DFT results

Formula  Symmetry  System  Method  Remark  Result
Pb5SnSSe5  P1  Sb substituting for Pb (site 4 of 5), 1 in 15  AM05  doubtful: it includes the strain energy of another functional's geometry  ΔE_sub 1.13 eV
Ag2AlBSe4(1 0 0)  I-4  d_slab = 11.5 Å  DFT-PBEsol  -  avg. NN distance rNN 2.237 Å; z_max − z_min of the slab's atomic positions 11.07 Å; smallest interatomic separation 2.018 Å
AgSc6Zr2  -  (10-10) surface slab, thickness: approx. 15 Å, indexing: ordered cell, substitution: Lu for outermost Sc  HSEsol  -  calculated bandgap 0.00 eV
Al2Co3Ti  Cmmm  -  PET-OMat-S (machine-learned potential)  -  heat of formation -0.59 eV atom⁻¹
Al2CdS3Se  P1  P_Se, sublattice concentration 1/5  DFT-HSE06  -  calculated widest gap in the density of states around EF 2.193 eV; calculated E_LUMO − E_HOMO 2.193 eV; net μ_spin per cell 1 μB; maximum local spin moment 0.480 μB
NScTi  Pnma  -  PET-OMat-S (machine-learned potential)  -  heat of formation -1.26 eV atom⁻¹
Bi2O2Te  I4/mmm  Mg substituting for Bi, 10% Mg  DFT-HSE06  doubtful: the cell isn't fully relaxed  calculated widest gap in the density of states around EF 0.330 eV; calculated E_LUMO − E_HOMO 0.000 eV
AlAs5Ga3In2P  R3  -  rSCAN  -  cell volume per atom 24.2 Å3/atom